Calculated properties

r2SCAN predicts that the (110) surface of tantalum molybdenum nitride TaMoN in P4/nmm (4.3 Å thick layer) has a mean distance to the nearest neighbour of 2.155 Å, a distance between the film's outermost nuclei of 2.317 Å and a shortest distance between two atoms of 2.131 Å.

r2SCAN gives the (010) surface of strontium silver aluminum silicide SrAgAl2Si in Imm2 (6.6 Å thick layer) a mean distance to the nearest neighbour of 2.692 Å, a distance between the film's outermost nuclei of 4.686 Å and a shortest distance between two atoms of 2.494 Å.

r2SCAN predicts that a Cu2PSe4(101) slab in I-42m (14.5 Å thick layer) has a mean distance to the nearest neighbour of 2.263 Å, a distance between the film's outermost nuclei of 13.48 Å and a shortest distance between two atoms of 2.177 Å.

PBEsol predicts that a (001) slab of nickel tin arsenide Ni5SnAs2 (slab thickness of about 11 Å, indexed in the ordered cell, As atoms nearest the surface replaced with Bi) has a mean distance to the nearest neighbour of 2.405 Å, a height between the outermost atoms of 11.03 Å and a distance from a replaced site to the nearest atom of the rest of the film of 2.675 Å.

r2SCAN predicts that the (10-10) surface of indium gallium nitride In2GaN3 in P-3m1 (11.0 Å thick layer) has a mean distance to the nearest neighbour of 2.146 Å, a distance between the film's outermost nuclei of 10.25 Å and a shortest distance between two atoms of 1.940 Å.

PBEsol gives the (0001) surface of Ta-Co-Ni compound TaCo2Ni in R-3m (6.2 Å thick layer) a mean distance to the nearest neighbour of 2.516 Å, a distance between the film's outermost nuclei of 4.147 Å and a shortest distance between two atoms of 2.510 Å.

r2SCAN gives the (101) surface of Ti-Ru-Al compound Ti4Ru5Al in P4/mmm (11.9 Å thick layer) a mean distance to the nearest neighbour of 2.519 Å, a distance between the film's outermost nuclei of 11.19 Å and a shortest distance between two atoms of 2.407 Å.

r2SCAN gives the (001) surface of magnesium hafnium antimonide MgHfSb in P4/nmm (14.7 Å thick layer) a mean distance to the nearest neighbour of 2.985 Å, a distance between the film's outermost nuclei of 11.93 Å and a shortest distance between two atoms of 2.889 Å.

r2SCAN gives the (10-10) surface of Zr-Ni-Sn compound ZrNi2Sn in P6_3/mmc (11.0 Å thick layer) a mean distance to the nearest neighbour of 2.505 Å, a distance between the film's outermost nuclei of 9.415 Å and a shortest distance between two atoms of 2.305 Å.

r2SCAN predicts that the (100) surface of MgPt5Ag2 in I4/mmm (9.8 Å film) has a mean distance to the nearest neighbour of 2.732 Å, a distance between the film's outermost nuclei of 8.136 Å and a shortest distance between two atoms of 2.662 Å.

r2SCAN gives the (100) surface of platinum tin antimonide Pt7SnSb2 in I4/mmm (7.9 Å thick layer) a mean distance to the nearest neighbour of 2.640 Å, a distance between the film's outermost nuclei of 6.881 Å and a shortest distance between two atoms of 2.575 Å.

HSE06 predicts that a Ga4AlAsSb4(010) slab in Cm (4.3 Å thick layer) has a mean distance to the nearest neighbour of 2.533 Å, a distance between the film's outermost nuclei of 2.883 Å and a shortest distance between two atoms of 2.401 Å.

r2SCAN gives the (110) surface of Hf2ZrTaSi2 in Fmm2 (6.7 Å film) a mean distance to the nearest neighbour of 2.677 Å, a distance between the film's outermost nuclei of 5.465 Å and a shortest distance between two atoms of 2.569 Å.

r2SCAN gives an Ag4SiSe4(010) slab in Cm (17.6 Å thick layer) a mean distance to the nearest neighbour of 2.450 Å, a distance between the film's outermost nuclei of 17.31 Å and a shortest distance between two atoms of 2.243 Å.

PBEsol gives a (111) slab of Ag-Zn-In compound Ag3ZnIn8 (≈11 Å thick, In → Al substitution at the outermost In sites) a mean distance to the nearest neighbour of 2.762 Å, a height between the outermost atoms of 8.498 Å and a distance from a replaced site to the nearest atom of the rest of the film of 2.682 Å.

r2SCAN gives the (110) surface of Ti5WCo4 in P4/mmm (8.5 Å film) a mean distance to the nearest neighbour of 2.467 Å, a distance between the film's outermost nuclei of 6.604 Å and a shortest distance between two atoms of 2.333 Å.

PBEsol gives the (11-20) surface of thallium chromium vanadium iodide TlCrVI6 in P312 (3.5 Å thick layer) a mean distance to the nearest neighbour of 2.649 Å and a shortest distance between two atoms of 2.522 Å.

r2SCAN predicts that the (100) surface of Y-Ga compound YGa4 in Imma (4.4 Å thick layer) has a mean distance to the nearest neighbour of 2.683 Å, a distance between the film's outermost nuclei of 2.459 Å and a shortest distance between two atoms of 2.489 Å.

HSE06 gives the (11-20) surface of rubidium magnesium chromium bromide RbMgCrBr6 in P312 (10.0 Å thick layer) a mean distance to the nearest neighbour of 2.575 Å, a distance between the film's outermost nuclei of 9.965 Å and a shortest distance between two atoms of 2.389 Å.

r2SCAN predicts that the (100) surface of Ba-Au-Zn-In compound BaAu2ZnIn in I-4m2 (6.7 Å thick layer) has a mean distance to the nearest neighbour of 2.851 Å, a distance between the film's outermost nuclei of 4.684 Å and a shortest distance between two atoms of 2.670 Å.

PBEsol gives the (100) surface of Ti-Co compound Ti3Co in Imm2 (8.6 Å thick layer) a mean distance to the nearest neighbour of 2.333 Å, a distance between the film's outermost nuclei of 7.154 Å and a shortest distance between two atoms of 2.267 Å.

r2SCAN predicts that the (100) surface of CoAlGe in P4/nmm (9.7 Å film) has a mean distance to the nearest neighbour of 2.364 Å, a distance between the film's outermost nuclei of 8.210 Å and a shortest distance between two atoms of 2.295 Å.

HSE06 gives the (001) surface of perovskite YGaO3 in Pnma (10.5 Å film) a mean distance to the nearest neighbour of 2.009 Å, a distance between the film's outermost nuclei of 9.566 Å and a shortest distance between two atoms of 1.900 Å.

PBEsol predicts that the (100) surface of strontium lanthanum germanide SrLaGe4 in I-4m2 (4.5 Å thick layer) has a mean distance to the nearest neighbour of 2.661 Å, a distance between the film's outermost nuclei of 2.897 Å and a shortest distance between two atoms of 2.483 Å.